Within vdW-DF-cx, tetragonal CoCuAl$_{2}$ in P4/mmm is found to have a net moment of 0.09 μB/atom.
Within PBEsol, a sheet of SnPtSe$_{4}$ is found to have an ionization energy of 5.44 eV.
A sheet of α-stannous oxide (1-layer slab) was studied in LDA, where its energy of formation equals -1.28 eV/atom.
Within PBEsol, tetragonal ordered AlSb$_{0.5}$As$_{0.5}$ in P$\bar{4}$m2 is found to have a lattice constant a of 4.189 Å and a lattice constant c of 5.926 Å.
Within PET-OMAD-S (machine-learned potential), a neutral Pt-on-Se antisite defect in trigonal PtSeTe in P3m1 (27-site supercell, all Δμ = 0 relative to the elemental phases) is found to have a defect formation energy of 1.28 eV.
Within PBEsol, orthorhombic Si$_{2}$GeO$_{6}$ in C222 (remark: doubtful: it includes the strain energy of another functional's geometry) is found to have an energy of mixing from SiO2 and GeO2 in the P6422 structure of 4.036 meV/atom.
monoclinic In$_{2}$Ga$_{2}$P$_{2}$SbAs in Cm was studied in PBE+D3(BJ) (remark: doubtful: it includes the strain energy of another functional's geometry), where its energy of mixing from InGaPSb and InGaPAs in the Cm structure equals 31.38 meV/atom.
A neutral Pd-on-Ru antisite defect in rhombohedral RuPdSi$_{4}$ in R$\bar{3}$m (cell size N$_{atoms}$ = 24) was studied in PBEsol, where its density of states within about 0.4 eV of the Fermi level equals 0.266 states/eV per atom.